Zr3Ru (space group I-42m), spin-orbit: if heavy by linear response in r2SCAN → electron-phonon mass enhancement parameter λ 1.26
Sc4Se3S (space group R-3m), spin-orbit: if heavy by linear response in r2SCAN → electron-phonon mass enhancement parameter λ 0.63
TiAlGe (space group Cmcm) by linear response in r2SCAN → electron-phonon mass enhancement parameter λ 0.31
YMg2In3 (space group Cmmm) by linear response in r2SCAN → electron-phonon mass enhancement parameter λ 0.35
HfZrN2 (space group R-3m) by linear response in PBEsol → electron-phonon mass enhancement parameter λ 0.67
Nd2Zn15Ge2 (space group R-3m) by linear response in r2SCAN → electron-phonon mass enhancement parameter λ 0.41
L21 HoCu2In by linear response in r2SCAN → electron-phonon mass enhancement parameter λ 0.33
Ni2CuSi4 (space group R-3m) by linear response in r2SCAN → electron-phonon mass enhancement parameter λ 0.33